Simulation summary

Within GW (G₀W₀@HSE06), CsAuHgO$_{2}$ (space group #67) is found to have a calculated band-gap energy of 2.59 eV.

Within LAK, Ta2TiWCo8 (space group P-4m2) is found to have a magnetization M of 1.28 μB per atom.

Within r2SCAN+D3(BJ), Bi$_{7}$PS$_{12}$ (space group #6) is found to have a volume of 24.6 A^3/atom.

LaCoC2 (space group P4/nmm) (on the lattice of ScCoC2) was studied in DFT-PBEsol, where its reflectance at 589 nm equals 59.53 %, its refractive index n (λ = 589 nm) equals 2.696, its imaginary refractive index (589 nm) equals 3.604, its refractive index n (λ = 193 nm) equals 2.147 and its imaginary refractive index (193 nm) equals 1.931.